Simulation summary

At the r²SCAN+rVV10 level, Sr3Sb2Te2S4 in R-3m shows an energy of formation of -1.42 eV/atom.
According to r²SCAN+rVV10, a (311) slab of cubic GeTe has a surface energy of 0.42 J/m2.
According to r2SCAN, Eu2IrH4 in I4/mmm, #139 has an energy of formation of -0.68 eV/atom.
According to r²SCAN+rVV10, AgHg24Zn7Se32 in I-42m has a volume of 27.3 Å³/atom.
According to the study of a defect (r²SCAN, against HSE06's band edges), an interstitial Ni atom in Y3Si6N11 in P4bm, #100 has a defect's formation energy in mid-gap, under the growth that favours it of 1.40 eV and an interstitial's formation energy in mid-gap, from its element of 1.40 eV.
At the r²SCAN+rVV10 level, a (10-11) slab of C6O3N6 in P63/m, #176 shows a surface energy of 0.10 J/m2.
At the r²SCAN+U level, the (21-30) surface of Li2Fe3SbO8 in P63mc shows a surface energy of 1.08 J/m2.
According to r2SCAN, interstitial P in Mo3Zn2N in P4132 (remark: with the framework broken) has a binding energy of one added P atom of -3.44 eV.
According to r²SCAN+rVV10, Zn3AuGaS5 in P1 has a volume of 20.0 Å³/atom.
According to HSE06, GaGeO3 in P-31m has an energy of formation of -1.71 eV/atom.
At the r2SCAN level, Heusler Ru2TiSi shows a shear modulus of 149 GPa and a Young's modulus of 377 GPa.
According to r2SCAN, Zr4TiN5 in I4/m has a net moment of 0.00 μB/atom.
At the r²SCAN+rVV10 level, a (011) slab of NaZn2F5 in Cmcm, #63 shows a surface energy of 0.66 J/m2.
At the r²SCAN+rVV10 level, Ca4Cu3Zn2P5 in P63/mmc shows a shear modulus of 56 GPa and a Young's modulus of 137 GPa.
According to r2SCAN, La3Ni13B2 in P6/mmm, #191 (remark: the magnetic order is undecided) has a largest atomic moment of 0.47 μB, a magnetisation of 0.00 T, a size of the spin polarisation at Fermi level of 0.00 % and a lead of parallel spins over the best other order of -3 meV per magnetic atom.
At the r2SCAN level, Zr2CdN in Cmcm, #63 shows an elongation of the equilibrium shape of 1.05, a flatness of the equilibrium shape of 1.285, a share of the equilibrium shape on its main form of face of 29 %, a mean surface energy of the equilibrium shape of 1.54 J/m², a formation energy of a 5 nm particle of -0.878 eV per atom and a sphericity of the equilibrium shape of 0.91.